Crystal & Space group & System & Theory & Result \\
\hline
Ti4Ga5Sn & P4/m & 119Sn Mössbauer effect & r2SCAN & isomer shift against CaSnO3 or SnO2 (Sn) 1.61 mm/s; quadrupole splitting (Sn) 1.10 mm/s; field gradient Vzz (Sn) -13.2 ×10²¹ V/m²; field gradient's asymmetry (Sn) 0.00 \\
Y3CoIn3Sn2 & P-62m & 119Sn Mössbauer effect & r2SCAN & isomer shift against CaSnO3 or SnO2 (Sn) 1.80 mm/s; quadrupole splitting (Sn) 1.18 mm/s; field gradient Vzz (Sn) -14.2 ×10²¹ V/m²; field gradient's asymmetry (Sn) 0.00 \\
SnGe3 & P-4m2 & 119Sn Mössbauer effect & r2SCAN & isomer shift against CaSnO3 or SnO2 (Sn) 1.85 mm/s; quadrupole splitting (Sn) 0.06 mm/s; field gradient Vzz (Sn) -0.78 ×10²¹ V/m²; field gradient's asymmetry (Sn) 0.00 \\
Ba2CaAlSn2 & Ibam & 119Sn Mössbauer effect & r2SCAN & isomer shift against CaSnO3 or SnO2 (Sn) 1.89 mm/s; quadrupole splitting (Sn) 1.32 mm/s; field gradient Vzz (Sn) -15.3 ×10²¹ V/m²; field gradient's asymmetry (Sn) 0.52 \\
SrMg2ZnSn & I4mm & 119Sn Mössbauer spectrum & r2SCAN & isomer shift against CaSnO3 or SnO2 (Sn) 1.87 mm/s; quadrupole splitting (Sn) -0.41 mm/s; field gradient Vzz (Sn) 4.95 ×10²¹ V/m²; field gradient's asymmetry (Sn) 0.00 \\
BaZn2Sn2O7 & I4/mmm & 119Sn Mössbauer effect & r2SCAN & isomer shift against CaSnO3 or SnO2 (Sn) 0.07 mm/s; quadrupole splitting (Sn) 0.35 mm/s; field gradient Vzz (Sn) -4.28 ×10²¹ V/m²; field gradient's asymmetry (Sn) 0.00 \\
Pd7SnGe2 & I4/mmm & 119Sn Mössbauer effect & r2SCAN & isomer shift against CaSnO3 or SnO2 (Sn) 1.55 mm/s; quadrupole splitting (Sn) 0.21 mm/s; field gradient Vzz (Sn) -2.55 ×10²¹ V/m²; field gradient's asymmetry (Sn) 0.00 \\
Sr2Ag6Sn & P-3m1 & 119Sn Mössbauer effect & r2SCAN & isomer shift against CaSnO3 or SnO2 (Sn) 1.87 mm/s; quadrupole splitting (Sn) -0.79 mm/s; field gradient Vzz (Sn) 9.50 ×10²¹ V/m²; field gradient's asymmetry (Sn) 0.00 \\
Sc6IrSn2 & P-62m & 119Sn Mössbauer spectrum & r2SCAN & isomer shift against CaSnO3 or SnO2 (Sn) 1.78 mm/s; quadrupole splitting (Sn) -0.89 mm/s; field gradient Vzz (Sn) 10.7 ×10²¹ V/m²; field gradient's asymmetry (Sn) 0.00 \\
V4SnGeN2 & P-6m2 & 119Sn Mössbauer effect & r2SCAN & isomer shift against CaSnO3 or SnO2 (Sn) 1.95 mm/s; quadrupole splitting (Sn) 2.35 mm/s; field gradient Vzz (Sn) -28.4 ×10²¹ V/m²; field gradient's asymmetry (Sn) 0.00 \\
orthorhombic MgSnN2 & - & 119Sn Mössbauer effect & r2SCAN & isomer shift against CaSnO3 or SnO2 (Sn) 0.91 mm/s; quadrupole splitting (Sn) 0.17 mm/s; field gradient Vzz (Sn) -1.91 ×10²¹ V/m²; field gradient's asymmetry (Sn) 0.79 \\
La6Rh3Sn & P21/m & 119Sn Mössbauer effect & r2SCAN & isomer shift against CaSnO3 or SnO2 (Sn) 1.95 mm/s; quadrupole splitting (Sn) -0.28 mm/s; field gradient Vzz (Sn) 3.21 ×10²¹ V/m²; field gradient's asymmetry (Sn) 0.47 \\
ZnSnTeO6 & P-31c & 119Sn Mössbauer effect & r2SCAN & isomer shift against CaSnO3 or SnO2 (Sn) 0.15 mm/s; quadrupole splitting (Sn) -0.65 mm/s; field gradient Vzz (Sn) 7.83 ×10²¹ V/m²; field gradient's asymmetry (Sn) 0.00 \\
Na2SnTeO6 & P-31c & 119Sn Mössbauer spectrum & r2SCAN & isomer shift against CaSnO3 or SnO2 (Sn) 0.18 mm/s; quadrupole splitting (Sn) -0.40 mm/s; field gradient Vzz (Sn) 4.85 ×10²¹ V/m²; field gradient's asymmetry (Sn) 0.00 \\
Pu2Pt2Sn & P4/mbm & 119Sn Mössbauer spectrum & r2SCAN & isomer shift against CaSnO3 or SnO2 (Sn) 1.99 mm/s; field gradient's asymmetry (Sn) 0.00 \\
Sc2ZrSnC & P4/mmm & 119Sn Mössbauer effect & r2SCAN & isomer shift against CaSnO3 or SnO2 (Sn) 1.57 mm/s; quadrupole splitting (Sn) -0.02 mm/s; field gradient Vzz (Sn) 0.28 ×10²¹ V/m²; field gradient's asymmetry (Sn) 0.00 \\